Simulation summary

PBEsol + spin-orbit coupling + Landauer transport gives the Σ11 (113)[1-10] symmetric tilt grain boundary in rock-salt TaC (remark: the same calculation in r2SCAN missed its lab check on pure metals' clean boundaries) a specific resistance of 0.922 fΩ m², a 1 − T̄ (T̄ = mean electron transmission probability) of 49.5 % and a Landauer conductance per unit area of 0.5366 ×10¹⁵ S/m². LAK + Landauer transport gives the (102) symmetric tilt boundary with tilt axis [010] in C11b WSi2 (remark: the same calculation in r2SCAN missed its lab check on pure metals' clean boundaries; a lower structure may exist; sensitive to the cell, as the crystal has few channels) a specific resistance of 9.81 fΩ m², a 1 − T̄ (T̄ = mean electron transmission probability) of 59.2 % and a Landauer conductance per unit area of 0.06034 ×10¹⁵ S/m². r²SCAN + Landauer transport predicts that the Σ = 3 (22-1)_1/(001)_2 asymmetrical [1-10] tilt boundary in b.c.c. molybdenum (remark: this method missed its lab check; may not be converged) has a specific resistance of 0.965 fΩ m², an average electron reflection coefficient, incident from the (22-1) grain of 53.2 %, an average electron reflection coefficient, incident from the (001) grain of 54.8 % and a Landauer conductance per unit area of 0.5596 ×10¹⁵ S/m². PBEsol + Landauer transport gives the (21-34) twin boundary in hcp Re (remark: the same calculation in r2SCAN missed its lab check) a specific resistance of 1.06 fΩ m², a 1 − T̄ (T̄ = mean electron transmission probability) of 58.0 % and a Landauer conductance per unit area of 0.5480 ×10¹⁵ S/m².